Calculated properties

PBEsol gives ordered In0.5Al0.5Sb [P3m1] (+0.5% biaxial strain in the (0001) plane) a mean atomic volume of 32.1 Å³ per atom.